First-principles data

[HSE06] Ta2O3(TeO3)2 (P21/c): calculated band gap = 4.66 eV
[r²SCAN+rVV10] CePt2In2 (P21/m): calculated band gap = 0.00 eV
[r2SCAN] Th2Al3Si (P6/mmm): calculated band gap = 0.00 eV
[HSE06] Ba3Sb2O (Pbam): calculated band gap = 0.95 eV
[r2SCAN] FeSc3O6 (R-3): calculated band gap = 1.71 eV
[r2SCAN] KCuHf2Se5 (Cmcm): calculated band gap = 0.82 eV
[r²SCANh] Cu3PSe2S2 (Pmn21): calculated band gap = 1.59 eV
[r2SCAN] Mg16Cr7N24S (Pm): calculated band gap = 0.00 eV
[HSE06] NbMoN2 (Pmmn): calculated band gap = 0.00 eV
[HSE06] Bi4GeTe7 (P-3m1): calculated band gap = 1.01 eV; vs measured: band gap = 0.21 eV (electrical resistivity)
[r2SCAN] NaAu2Zn9 (I41/amd): calculated band gap = 0.00 eV
[r²SCANh] Ca7Pd8GeTe8O48 (P3): calculated band gap = 2.30 eV